Compound; Case; Theory; Remark; Result
amorphous Ga-Zn oxide (Ga:Zn = 1:2); Zn atom (bonded to 4 O at 1.93 to 2.07 Å), defect-free, quenched sample 7; r2SCAN with semicore states; "such values missed their lab check; a learned potential made the glass"; quadrupole coupling C_Q of ⁶⁷Zn 15.8 MHz
clean (111) surface of copper; "surface Cu atom (bonded to 9 Cu, and to N of the adsorbate; 0.2 Å above the adsorbate-free surface's top heavy atom; one of 2 alike) beside intact adsorbed Sn(NMe2)4, areal coverage of 0.67 per square nanometer"; r2SCAN ΔSCF on r2SCAN+rVV10 geometries; "its lab check passed, but had no case like this; partly dissociated, with a bond stretched by over 18%; at best metastable, as a reacted form is lower"; "core-level Cu 2p3/2 binding energy (from the Fermi level, calibrated to one measured line) 932.49 eV; core-level Cu 2p3/2 binding-energy shift (relative to the substrate's own line) -0.32 eV; initial-state part of the Cu 2p3/2 shift (relative to the substrate's own line) -0.12 eV; final-state (screening) part of the Cu 2p3/2 shift (relative to the substrate's own line) -0.20 eV"
β-Si₃N₄(0001) with 6.0 NH₂/nm² and 6.0 NH/nm²; band of the antisymmetric N-C stretch of CH3 bonded to N (one mode per cell) at the reacting site after the step N-H* + SiMe3(NMe2) → N-SiMe2(NMe2)* + CH4, 1.5 nm² surface cell; r2SCAN+rVV10; "not checked against measurements; the product may have lower forms"; infrared intensity (per cell, field normal to the surface) 4.0 km/mol
reaction NiCp2* → Ni(cyclo[CCHCHCHCH])(Cp)* + H* on Ni/Si-terminated NiSi(111) precovered with 2.6 N(CH3)2 per nm²; supercell area of 1.54 nm²; optB88-vdW//rev-vdW-DF2; the same calculation in rev-vdW-DF2 missed its lab check on clean surfaces' barriers; "activation barrier from the adsorbed reactant 0.70 eV; energy of the transition state less that on the clean surface, both relative to the gas 0.36 eV"